Calculations on TaAl3 [I4/mmm] (D022 structure, in shear on (010) along [100], other stresses relaxed) with r2SCAN meta-GGA yield a strain energy at 1.4% shear strain of 1.4 meV per atom, a strain energy at 3.5% shear strain of 8.8 meV per atom, a strain energy at 7% shear strain of 34.8 meV per atom, a strain energy at 10.5% shear strain of 76.9 meV per atom, a strain energy at 14% shear strain of 133.2 meV per atom and a strain energy at 17.5% shear strain of 201.4 meV per atom.

With r2SCAN meta-GGA, we obtain for ordered C-for-Si substitution (1 per 8 Si sites) in silicon [Fd-3m] (neutral Si7C supercell, space group P-43m, (111)[11-2] shear, all other stress components relaxed) a strain energy at 21% shear strain of 123.1 meV per atom, a strain energy at 24.5% shear strain of 156.1 meV per atom, a strain energy at 26.5% shear strain of 175.2 meV per atom, a strain energy at 28% shear strain of 190.2 meV per atom and a strain energy at 31.5% shear strain of 223.1 meV per atom.

With r2SCAN meta-GGA, we obtain for gallium oxide [C2/m] (β-Ga2O3 structure, b < c < a, β = 104°, uniaxial tensile stress along [100]) a stored elastic energy at 1% elongation of 0.5 meV per atom, a stored elastic energy at 2.5% elongation of 3.1 meV per atom, a stored elastic energy at 5% elongation of 12.1 meV per atom, a stored elastic energy at 7.5% elongation of 26.3 meV per atom, a stored elastic energy at 8.8% elongation of 34.9 meV per atom and a stored elastic energy at 10% elongation of 44.2 meV per atom.

Calculations on aluminum nitride [P63mc] (B4 structure, fully relaxed (pure) shear in the (11-20)[0001] system) with r2SCAN meta-GGA yield a strain energy at 1.4% shear strain of 0.8 meV per atom, a strain energy at 3.5% shear strain of 4.9 meV per atom, a strain energy at 7% shear strain of 19.6 meV per atom, a strain energy at 10.5% shear strain of 44.0 meV per atom, a strain energy at 14% shear strain of 77.6 meV per atom and a strain energy at 17.5% shear strain of 120.0 meV per atom.

With r2SCAN meta-GGA, we obtain for NiAl [Pm-3m] (in tension along [110], other stresses relaxed) a stored elastic energy at 1% elongation of 0.8 meV per atom, a stored elastic energy at 2.5% elongation of 5.1 meV per atom, a stored elastic energy at 5% elongation of 20.0 meV per atom and a stored elastic energy at 7.5% elongation of 43.6 meV per atom.

Calculations on W [Im-3m] (in shear on (001) along [100], other stresses relaxed) with r2SCAN meta-GGA yield a strain energy at 21% shear strain of 333.1 meV per atom, a strain energy at 23.7% shear strain of 421.6 meV per atom, a strain energy at 24.5% shear strain of 448.2 meV per atom, a strain energy at 25.4% shear strain of 480.4 meV per atom, a strain energy at 26.2% shear strain of 515.5 meV per atom and a strain energy at 28% shear strain of 516.6 meV per atom.

With r2SCAN meta-GGA, we obtain for titanium nitride [Fm-3m] (under (110)[1-10] shear, all other stress components relaxed) (remark: past the first instability in r2SCAN) a strain energy at 14% shear strain of 127.7 meV per atom, a strain energy at 17.5% shear strain of 187.5 meV per atom, a strain energy at 21% shear strain of 249.4 meV per atom and a strain energy at 24.5% shear strain of 310.6 meV per atom.

With r2SCAN meta-GGA, we obtain for silica [P3121] (α-quartz, uniaxial compression along [10-10], all other stress components relaxed) an E_strain at 12% compressive strain of 54.1 meV per atom, an E_strain at 14% compressive strain of 76.4 meV per atom, an E_strain at 16% compressive strain of 103.7 meV per atom, an E_strain at 18% compressive strain of 136.3 meV per atom, an E_strain at 20% compressive strain of 174.6 meV per atom and an E_strain at 22% compressive strain of 217.9 meV per atom.

Calculations on silicon carbide [P63mc] (4H polytype, uniaxial strain perpendicular to (0001), fixed lateral lattice parameters) with r2SCAN meta-GGA yield a stored elastic energy at 16.5% elongation of 347.5 meV per atom and a stored elastic energy at 18% elongation of 391.9 meV per atom.

With r2SCAN meta-GGA, we obtain for CdTe [F-43m] (in tension along [111], other stresses relaxed) a stored elastic energy at 1% elongation of 0.6 meV per atom, a stored elastic energy at 2.5% elongation of 3.5 meV per atom, a stored elastic energy at 5% elongation of 14.1 meV per atom, a stored elastic energy at 7.5% elongation of 31.4 meV per atom, a stored elastic energy at 10% elongation of 55.1 meV per atom and a stored elastic energy at 12.5% elongation of 84.1 meV per atom.

With r2SCAN meta-GGA, we obtain for barium titanate [P4mm] (tetragonal perovskite structure, in tension along [110], other stresses relaxed) (remark: in r2SCAN the structure is unstable, or nearly so, even before it's strained) a stored elastic energy at 45% elongation of 1216.8 meV per atom, a stored elastic energy at 47.5% elongation of 1313.2 meV per atom, a stored elastic energy at 50% elongation of 1409.0 meV per atom and a stored elastic energy at 52.5% elongation of 1503.9 meV per atom.

With r2SCAN meta-GGA, we obtain for tungsten carbide [P-6m2] (WC prototype, [2-1-10] tensile loading, all other stresses zero) a stored elastic energy at 1% elongation of 2.0 meV per atom, a stored elastic energy at 2.5% elongation of 12.2 meV per atom, a stored elastic energy at 5% elongation of 46.1 meV per atom, a stored elastic energy at 7.5% elongation of 97.7 meV per atom, a stored elastic energy at 10% elongation of 164.4 meV per atom and a stored elastic energy at 12.5% elongation of 242.6 meV per atom.

Calculations on alumina [R-3c] (α-Al2O3 structure type, biaxial tension, ε_xx = ε_yy, σ_zz = 0, z ⊥ (0001)) with r2SCAN meta-GGA (remark: past the first instability in r2SCAN) yield a stored elastic energy when biaxially strained by 16% of 605.6 meV per atom, a stored elastic energy when biaxially strained by 18% of 733.6 meV per atom, a stored elastic energy when biaxially strained by 19.1% of 804.1 meV per atom, a stored elastic energy when biaxially strained by 19.6% of 837.4 meV per atom, a stored elastic energy when biaxially strained by 20% of 864.2 meV per atom and a stored elastic energy when biaxially strained by 20.5% of 896.9 meV per atom.

Calculations on ruthenium aluminide [Pm-3m] ([100] compression with full transverse and shear relaxation) with r2SCAN meta-GGA (remark: the structure may change to another form before the highest stress; past the first instability in r2SCAN) yield an E_strain at 19.5% compressive strain of 700.0 meV per atom, an E_strain at 20% compressive strain of 741.7 meV per atom, an E_strain at 22% compressive strain of 920.3 meV per atom, an E_strain at 24% compressive strain of 1126.5 meV per atom, an E_strain at 26% compressive strain of 1374.6 meV per atom and an E_strain at 28% compressive strain of 1676.9 meV per atom.

With r2SCAN meta-GGA, we obtain for scandium trialuminide [Pm-3m] (L12 structure, in shear on (111) along [1-10], other stresses relaxed) a strain energy at 1.4% shear strain of 0.9 meV per atom, a strain energy at 3.5% shear strain of 5.4 meV per atom, a strain energy at 7% shear strain of 20.8 meV per atom, a strain energy at 10.5% shear strain of 43.7 meV per atom, a strain energy at 14% shear strain of 70.4 meV per atom and a strain energy at 17.5% shear strain of 99.7 meV per atom.

Calculations on silicon nitride [P63/m] (β-Si3N4-type phase, tensile loading in the [2-1-10] direction, all other stresses zero) with r2SCAN meta-GGA yield a stored elastic energy at 1% elongation of 1.1 meV per atom, a stored elastic energy at 2.5% elongation of 6.9 meV per atom, a stored elastic energy at 5% elongation of 27.7 meV per atom, a stored elastic energy at 7.5% elongation of 62.0 meV per atom, a stored elastic energy at 10% elongation of 108.9 meV per atom and a stored elastic energy at 12.5% elongation of 167.6 meV per atom.